Mg<sub>2</sub>AsI (P3m1, #156)
functional: DFT-LDA
remark: doubtful: it includes the strain energy of another functional's geometry
energy of formation: -0.89 eV per atom